compound	system	functional	remark	result
CHCCHCHC(ads) on Ru(10-11)	-	r2SCAN+rVV10//rev-vdW-DF2	the same calculation in rev-vdW-DF2 missed its lab check	formation energy (against CH4(g) and H2(g)) 4.26 eV
NH2N adsorbed on Mo(111)	-	rev-vdW-DF2	this method missed its lab check	formation energy (against NH3(g) and H2(g)) 0.07 eV
one Cl atom replacing one O atom in a-InGaZnO4 cooled at a rate of 270 K ps⁻¹	O site, originally CN = 3 with r(O–Ga) = 1.82, 1.84 Å and r(O–In) = 2.31 Å, E_C − E_F = 0, w.r.t. ½Cl2 and ½O2	DD-PBE0	a learned potential made the glass; not checked against measurements; one site in one model; may include the glass's own relaxation	formation energy (charge +1) 2.99 eV
Ir(ads) on Ir(111) (I precoverage: 5.8 atoms per nm²)	cell cross-section 1.03 nm^2	RPBE//rev-vdW-DF2	the same calculation in rev-vdW-DF2 missed its lab check on clean surfaces	formation energy (against Ir(s)) 0.68 eV; change in adsorption energy from the clean surface (positive if weaker) -1.04 eV
interstitial N2 in amorphous InGaZnO_x (In:Ga:Zn = 1:1:4)	void-adjacent site where it sits as molecular N2 in charge state 0, neither N bonded to a metal, E_F at the CBM, relative to N2 gas	DFT-HSE06	a learned potential made the glass; not checked against measurements; without dispersion; one site in one model	formation energy (charge 0) 1.24 eV